DFT results

Calculations on UReO6 (P21/c) with r2SCAN+rVV10 yield a computed energy gap of 0.42 eV.